{"formula": "amorphous indium gallium zinc oxide with an atomic ratio of In:Ga:Zn = 2:1:3", "case": "O atom (bonded to 4 In; 3.92 Å from the defect) at an O vacancy (charge +2; the missing O was bonded to 2 In and 1 Zn; nearest metals Zn at 2.1 Å, In at 2.4 Å, In at 2.8 Å, Zn at 3.1 Å and Zn at 3.1 Å)", "xc": "HSE06 on r2SCAN geometries", "remark": "such values missed their lab check; a learned potential made the glass; includes a lasting rearrangement of the glass", "NQCC C_Q for ¹⁷O [MHz]": -1.57}
{"formula": "Ga-Zn-O in the amorphous phase (Ga:Zn at. ratio 1:2)", "case": "O atom (bonded to 4 Zn; 3.59 Å from the defect) at interstitial H (charge +1; as a hydroxyl; nearest metals Zn at 2.5 Å, Ga at 2.5 Å, Zn at 2.6 Å, Zn at 2.9 Å and Zn at 3.1 Å)", "xc": "LAK on r2SCAN geometries", "remark": "such values missed their lab check; a learned potential made the glass; the sign means little, as η is near 1", "NQCC C_Q for ¹⁷O [MHz]": -1.32}